Simulation summary

Formula & Space group & System & Method & Remark & Work function φ [eV] \\
\hline
Ti$_2$MoAu & P4/mmm, tetragonal & (110) slab, slab thickness = 6.8 Å & mBEEF & - & 4.37 \\
AgCu & P4/nmm, tetragonal & (100) slab, slab thickness = 8.5 Å & HSE06 hybrid DFT & - & 4.17 \\
AuAl & Pnma, orthorhombic & (010) slab, slab thickness = 3.5 Å & MGGAC & - & 4.46 \\
Mg$_2$ScPd$_2$ & P$\bar{3}$m1, trigonal & (11$\bar{2}$0) slab, slab thickness = 9.0 Å & TM & - & 3.79 \\
Ta$_2$AgF$_{12}$ & P$\bar{1}$, triclinic & sheet, 2-layer-thick film & rVV10 & - & 8.87 \\
Hf$_3$Te$_2$ & I4/mmm, tetragonal & sheet, 2-layer-thick film & HISS & - & 4.07 \\
TiBi & P4/nmm & sheet, 2 layers & r2SCAN meta-GGA & - & 4.34 \\
In$_3$Se & R$\bar{3}$m, rhombohedral & (10$\bar{1}$0) slab, slab thickness = 4.5 Å & r²SCAN+D3(BJ) & doubtful & 4.25 \\